Formula; Symmetry; Method; Birefringence; Refractive index n; experimental value
RbBa2Ta3O10; P4/mmm, no. 123; r2SCANh, of the electrons alone, at long wavelengths; 0.108; 1.951; -
Na4SnO3; Cc, no. 9; HSEsol, of the electrons alone, at long wavelengths; 0.049; 1.828; -
Cu2InBSe4; I-4, no. 82; r2SCAN, of the electrons alone, at long wavelengths; 0.020; 3.054; -
V6O11; P-1, no. 2; HSE06, on the structure from r2SCAN+U, of the electrons alone, at long wavelengths; 0.303; 2.612; -
beta-dibarium titanate; -; r2SCAN, of the electrons alone, at long wavelengths; 0.049; 1.908; refractive index 1.954 (at 589 nm, greatest principal value)
MgZrO3; R-3; r2SCANh, of the electrons alone, at long wavelengths; 0.146; 1.929; -
Ca2Ta2O7; Fd-3m; r2SCAN, of the electrons alone, at long wavelengths; 0.000; 2.117; -
hafnium germanate; I4_1/a, no. 88; r2SCAN, of the electrons alone, at long wavelengths; 0.058; 2.083; -